First-principles data

compound & space group & system & theory & remark & result \\
\hline
rutile tin dioxide & - & point defect Ni$_{Sn}$, spin-polarized, total moment 0 μB at charge state 0 and 1 μB at charge state -1, not the lowest-energy structure but a metastable one at charge state -1 & r2SCAN + one-dimensional multiphonon theory with HSE06 coupling & other routes probably dominate; depends on where the coupling is taken; such values missed their lab check badly, and real capture can be far faster & direct multiphonon capture cross-section at 300 K (hole capture at charge -1) 1.4e-19 cm² \\
monoclinic hafnium oxide & - & point defect Ni$_{i}$, total spin moment of 0 μB in the +2 charge state and 1 μB in the +1 charge state & DD-r2SCAN + one-dimensional multiphonon theory with HSE06 coupling & a lower electronic state was found; the host also self-traps holes; such values missed their lab check badly, and real capture can be far faster & direct multiphonon capture cross-section at 300 K (hole capture at charge +1) 1.7e-23 cm² \\
zinc-blende CdTe & F-43m & F on Te's site, net spin 1 μB at charge 0 and 0 μB at charge -1 & HSE06 + one-dimensional multiphonon theory & one charge is never the lowest (negative U); it has rearranged away from the named sites; such values missed their lab check badly, and real capture can be far faster & direct multiphonon capture cross-section at 300 K (electron capture at charge 0) 1e-13 cm²; direct multiphonon capture cross-section at 150 K (electron capture at charge 0) 1e-13 cm²; direct multiphonon capture cross-section at 450 K (electron capture at charge 0) 8.6e-14 cm²; direct multiphonon capture coefficient at 300 K (electron capture at charge 0) 3.8e-06 cm³/s; activation energy of the capture cross-section near 300 K (electron capture at charge 0) -0.01 eV \\
wurtzite zinc oxide & P6$_3$mc & point defect Re$_{Zn}$, total spin moment of 2 μB in the +3 charge state and 3 μB in the +2 charge state & r2SCAN + one-dimensional multiphonon theory with HSE06 coupling & from an extrapolated curve; such values missed their lab check badly, and real capture can be far faster & direct multiphonon capture cross-section at 300 K (electron capture at charge +3) 7.9e-16 cm² \\